Calculated properties

formula; case; functional; distance from Zr to its nearest bonded O neighbour [Å]; longest Zr-O bond distance [Å]; Zr(surface)-Cl(adsorbate) bond distance [Å]
ZrO2(-111) (monoclinic, clean surface); "surface Zr atom (bonded to 6 O, and to Cl of the adsorbate; 1.3 Å below the adsorbate-free surface's top heavy atom; one of 3 alike) beside intact adsorbed TiCl4, θ = 0.75 nm⁻²"; r2SCAN+rVV10; 2.03; 2.20; 2.79